amorphous InGaZnO4 of low density (5.53 g/cm³), O atom (bonded to 2 Ga and 1 Zn; 3.86 Å from the defect) at an O vacancy holding two H (charge +2; as one H on metal and a hydroxyl; the missing O was bonded to 1 In, 1 Ga and 1 Zn; nearest metals Zn at 1.9 Å, In at 2.1 Å, Ga at 2.7 Å, Zn at 3.4 Å and Zn at 3.4 Å) by r²SCAN (remark: not checked against measurements; a learned potential made the glass; without the cell's charged background, about 0.2 eV higher per unit of positive charge; with the core hole its sign may differ) → O 1s binding energy shift in the initial-state approximation, relative to the O mean in the pristine film 0.23 eV, initial-state O 1s core-level binding energy shift relative to the same atom in the defect-free structure 0.01 eV
the gas-phase ion-pair formation e⁻ + SiF3(OtBu) → SiF2(OtBu)⁺ + F⁻ + e⁻ by PBE0-D3(BJ)//ωB97X-D3(BJ) (remark: not checked against measurements) → 0 K thermochemical limit for the reaction 11.08 eV
zinc-blende gallium(III) arsenide (F4̄3m), B–O complex (B_Ga–O_As), charge -1, atom: Ga with 1 O at 1.97 Å and 3 As at 2.42 to 2.55 Å, 2.0 Å from the defect by r²SCAN → ground-state q_Bader(Ga) 0.92 e, change in Ga Bader charge relative to the perfect crystal 0.25 e
CuAl (C2/m), (100) surface, outer planes as cut: Cu/AlCu/Cu/Al at depths of 0.0/1.1/2.2/2.3 Å, axes: 12.1 × 4.1 × 6.9 Å by r²SCAN+rVV10//rev-vdW-DF2 (remark: not checked against measurements) → work function φ 4.4 eV
reaction MoCp(CO)2(NO)* + O* → MoCp(CO)(NO)* + CO2* on Mo(110) by optB88-vdW//rev-vdW-DF2 (remark: this method puts whole depositions too far uphill) → reaction energy E_rxn, non-interacting separate adsorbates 1.43 eV
RuAl(110) (clean surface), N atom (bonded to 2 C and Zr, and to Ru of the surface; one of 2 alike) of intact adsorbed Zr(NMe2)4, adsorbate coverage of 1.00 per nm² by r²SCAN+rVV10 → bond distance R(N–C) 1.47 angstrom, bond distance R(N–Zr) 2.18 angstrom, distance from adsorbate N to the bonded surface Ru atom 2.21 angstrom, z − z(top heavy atom of the adsorbate-free surface) 2.4 angstrom
reaction Ti(CH3CH(CH3)O)* + H* → Ti* + CH3CH(CH3)OH* on Si-terminated C54-TiSi2(111) by RPBE//rev-vdW-DF2 (remark: this method puts whole depositions too far uphill) → reaction energy E_rxn, non-interacting separate adsorbates 1.79 eV
Os₂Al₃ (I4/mmm), antisite Os on the Al sublattice, site symmetry 4mm, multiplicity 4 by PBEsol + dilute-defect thermodynamics (remark: not checked against measurements; uses lower magnetic states in which it wasn't relaxed) → Arrhenius formation energy at 300 °C at exact stoichiometry 1.87 eV, E_f^eff (300 °C, 0.2 at.% excess Al) 3.23 eV, E_f^eff (300 °C, 0.2 at.% excess Os) 0.51 eV
Ir (Fm-3m), randomly placed interstitial B atoms, 5.8 per 100 lattice sites by GGA-PBEsol → N(EF) 0.92 states/(eV atom)
otherwise hydrogen-saturated 2×1 silicon (001) surface, band of the antisymmetric Si-H stretch of SiH3 bonded to Ge (2 modes per cell) at the reacting site after the step SiH3Cl(g) → SiH3* + Cl* (at the two atoms of one dimer (bare Ge and bare Ge)), A_cell = 2.4 nm² by rev-vdW-DF2 (remark: the product may have lower forms) → avg. bond length (stretching bonds) 1.495 angstrom
atomic F adsorbed on TiN(111), with a full layer of O in the places of the next N, and H on one O in three, 1.08 adsorbates per nm² by vdW-DF2 (remark: an idealized termination; a bond of the surface opens) → length of the shortest adsorbate-to-surface F-Ti bond 1.82 angstrom
amorphous In₂O₃, In atom (bonded to 6 O; 3.29 Å from the defect) at interstitial H (charge -1; as a hydroxyl; nearest metals In at 2.6 Å, In at 2.7 Å, In at 3.0 Å, In at 3.2 Å and In at 3.2 Å) by HSE06 on r²SCAN geometries (remark: such values missed their lab check, which had only other elements; a learned potential made the glass; it may ionize in a larger cell; metals trap two of the electrons, and in HSE06 such forms are almost never as stable as charge +1; includes a lasting rearrangement of the glass) → ¹¹⁵In quadrupole coupling C_Q (eQV_zz/h) 276 MHz
AlN (101̄0) surface, NH₂:Al = 1:1 and H:N = 1:1 in the top layer, NH₂ on Al and H on N, reaction N-H* + AlMe3 → N-AlMe2* + CH4 (first ligand exchange), lateral cell area of 0.93 nm² by r²SCAN+rVV10 (remark: this method missed its lab check on barriers; a higher saddle may lie on the way; other bonds change too) → activation barrier from the adsorbed state 1.10 eV, ΔETS with reactants at infinite separation as reference -0.37 eV, reverse barrier from the adsorbed products 0.84 eV
2H-MoS2 (P63/mmc), Ti on Mo's site, 2H polytype, at the measured lattice, charge -2, atom: Mo with 6 S at 2.39 to 2.41 Å, 3.2 Å from the defect by r²SCAN ΔSCF (remark: such values missed their lab check, which had only other elements) → Mo 3d XPS chemical shift relative to the defect-free host -0.98 eV, Mo 3d initial-state CLS vs. defect-free bulk -0.96 eV, screening contribution to the Mo 3d binding-energy shift with respect to the pristine crystal -0.02 eV
rutile SnO2 (P42/mnm), Ni on Sn's site, neutral, 1e20 defects/cm³, averaged over directions by HSE06 (partly with r²SCAN force constants) + T-matrix and Boltzmann transport (remark: the same calculation in r2SCAN missed its lab check) → lattice thermal conductivity κL at 200 K 62.2 W m-1 K-1, lattice thermal conductivity κL at 400 K 29.4 W m-1 K-1, lattice thermal conductivity κL at 600 K 19.3 W m-1 K-1
β-silicon nitride (P6₃/m), C–Ge complex (C_Si–Ge_Si), charge -2, atom: Ge with 4 N at 1.82 to 1.88 Å, part of the defect by PBEsol ΔSCF on r²SCAN geometries (remark: such values missed their lab check) → Ge 2p binding energy minus that of germanium substituting for silicon in charge state 0 -1.18 eV
monoclinic hafnia (P2₁/c), F–H complex (F_O–Hᵢ), 3-fold Hf-coordinated O site, mean distance 2.08 Å, total magnetic moment 1 μB for q = +1 and 0 μB for q = 0, metastable configuration for q = 0 by DD-r²SCAN (remark: one charge is never the lowest (negative U); a lower electronic state was found; such barriers missed their lab check, and real ones can be far lower) → classical barrier for electron capture at charge state +1 (configuration-coordinate diagram) 0.00 eV, electron capture barrier from Marcus theory (initial charge state +1) 0.01 eV
loss of one H atom from adsorbed CCH₂CH₂C to the Ru(0001) surface, leaving CCH₂CHC* and H* by harmonic transition-state theory on optB88-vdW//rev-vdW-DF2 (remark: the same calculation in rev-vdW-DF2 missed its lab check on barriers) → log10 k_fwd (s⁻¹) at 200 °C 7.7, log10 k_fwd (s⁻¹) at 300 °C 8.6, log10 k_fwd (s⁻¹) at 400 °C 9.3, log10 of the site-normalized backward rate constant in s⁻¹ at unit coverages, 300 °C 6.9
SiOCH model surface of methylated a-SiO₂ (2.8 Si-CH₃/nm², 1.4 OH/nm²), reaction O-H* + SiH3(nBu) → O-SiH2(nBu)* + H2 (SiH3(nBu) = butylsilane), slab cell with a surface area of 1.45 nm² by HSE06-D3(BJ)//r²SCAN+rVV10 (remark: not checked against measurements; one patch of a glass that a learned potential made; the slab may have a lower form) → ΔE, separated reactants → adsorbed products -1.42 eV, reaction energy from the separated reactants to the separated products -1.35 eV, energy cost of desorbing the volatile by-product 0.07 eV
hexagonal close-packed thallium metal, after r2SCAN structural relaxation by LAK + Boltzmann transport with a constant mean free path (remark: not checked against measurements) → orbital magnetoresistance with the field perpendicular to the current (three-axis average, field × mean free path = 100 T nm) 1.5 %, orbital magnetoresistance with the field perpendicular to the current (three-axis average, field × mean free path = 1000 T nm) 29 %, orbital contribution to the longitudinal magnetoresistance at Bλ = 100 T nm, averaged over x, y and z 0.68 %, orbital contribution to the longitudinal magnetoresistance at Bλ = 1000 T nm, averaged over x, y and z 12 %
an intermediate of the gas-phase ligand exchange ScCp3 + AlH3 → ScHCp2 + AlH2Cp, singlet, with both the old and the new bonds by ωB97X-D3(BJ) → entropy with respect to the infinitely separated reactants (298 K, 1 bar) -144.3 J/(mol K), Sc–Al bond length (additional bond between the reactants) 3.32 angstrom, MBO(Sc–Al) for the additional bond between reactants 1 and 2 0.24, net charge of the first reactant fragment from Hirshfeld population analysis 0.20 e
Cl atom elimination from MoCl₂(OH) upon gas-phase electron capture to leave the MoCl(OH)⁻ anion by CCSD(T)//ωB97X-D3(BJ) (remark: not checked against measurements) → 0 K thermochemical limit for the reaction 2.57 eV
B-Ta2O5 (C2/c), Ti on Ta's site by r²SCAN (remark: this charge state isn't settled) → Bader charge on Ti for defect charge state q = +1 2.33 e
graphite (0001), one impact of a neutral 14 eV Ar atom, incidence angle 45° from the surface normal, impact parameters 1.90 and 0.92 Å to two top-layer C atoms, slab at 0 K by r²SCAN molecular dynamics (remark: one trajectory, not a mean) → E_kin of the remaining atoms at the final time step (174 fs) 4.46 eV, ΔPE at the last time step (174 fs) 2.20 eV, cumulative energy removed by heat-bath damping at the end of the run (t = 174 fs) 1.40 eV